First-principles data

SevenNet-0 (machine-learned potential) predicts that a (100) slab of Ti₃Co (Imm2, orthorhombic) (film 8.6 angstroms in thickness) (remark: doubtful) has a surface formation energy of 2.00 J m-2.

PET-MAD-S 1.6 (machine-learned potential) gives Ag₂V₂TiS₆ (C2/m, monoclinic) an average volume per atom of 19.7 Å^3/atom.

r2SCAN predicts that ZrIn₃ (I4/mmm, tetragonal) has a near-Fermi-level density of states (DOS, window half-width ≈ 0.4 eV) of 0.358 states/eV per atom.

mBJ gives Te on the Cr site (Te_Cr) in C40 CrSi₂ (P6₂22, hexagonal) (8.33% Te-doped) a theoretical occupied-unoccupied gap of 0.087 eV.